Simulation summary

- Cs2TaSCl5 (#107): r²SCAN (remark: doubtful) m_e* 2.00 m₀